Computed values

MgCrO$_{2}$ in #123 by r2SCAN meta-GGA (remark: not the ground state) -> lowest optical phonon at the zone centre (negative if imaginary) 234.0 cm⁻¹
La$_{4}$PAsBiSb in #10 by HSE06 hybrid DFT -> lowest optical phonon at the zone centre (negative if imaginary) 63.49 cm⁻¹